Calculated properties

r2SCAN+rVV10 gives FrMnSe2 in #15 an electron effective mass m_e* along the c direction of 0.67 m_0, an effective mass of electrons along the crystallographic b axis of 12 m_0 and an electron effective mass perpendicular to the bc plane of 19 m_0.